First-principles data

Q: What does ωB97X-D3(BJ) give for gaseous W(OH)4⁺ (doublet, cation of: tetrahydroxotungsten)?
A: The W-O distance (center to ligand) is 1.828 Å, the smallest O-W-O angle is 97 degrees and the largest O-W-O angle is 132 degrees.

Task: estimate the ωB97X-D3(BJ) result for gaseous WO(NMe2) (name: (dimethylamido)oxotungsten).
Answer: W-O distance 1.701 Å, W-N distance 1.949 Å and N-W-O angle 134 degrees